Computed values

Crystal	Symmetry	System	Theory	Result
MgInBr₃(010)	Pnma	t_film = 5.9 Å	HSE06 hybrid DFT	mean distance to the nearest neighbour 2.606 Å; distance between the film's outermost nuclei 6.724 Å; shortest distance between two atoms 2.409 Å
Ti₂Pt₃Zn(100)	C2/m	t_film = 8.2 Å	r2SCAN meta-GGA	mean distance to the nearest neighbour 2.565 Å; distance between the film's outermost nuclei 6.823 Å; shortest distance between two atoms 2.487 Å
Al2O3	C2/c	(010) surface, 8.6 Å film	HSE06 hybrid DFT	mean distance to the nearest neighbour 1.759 Å; distance between the film's outermost nuclei 7.322 Å; shortest distance between two atoms 1.700 Å
Ga₄NP₂As(112̄0)	P3m1	t_film = 5.6 Å	r2SCAN meta-GGA	mean distance to the nearest neighbour 2.174 Å; distance between the film's outermost nuclei 4.512 Å; shortest distance between two atoms 1.852 Å
GeSeTe	P3m1	2D form, 1 layer thick	r2SCAN+D3(BJ)	mean distance to the nearest neighbour 2.648 Å; height between the outermost atoms 3.261 Å; lattice constant a 3.690 Å
W₂Cr(100)	I4/mmm	t_film = 7.6 Å	r2SCAN meta-GGA	mean distance to the nearest neighbour 2.603 Å; distance between the film's outermost nuclei 6.269 Å; shortest distance between two atoms 2.517 Å
La3NPSb	P21/m	(010) surface, 12.9 Å film	r2SCAN meta-GGA	mean distance to the nearest neighbour 2.575 Å; distance between the film's outermost nuclei 10.72 Å; shortest distance between two atoms 2.145 Å
Ba₂Sr₈Mg(110)	C2/m	t_film = 12.1 Å	r2SCAN meta-GGA	mean distance to the nearest neighbour 3.828 Å; distance between the film's outermost nuclei 12.11 Å; shortest distance between two atoms 3.536 Å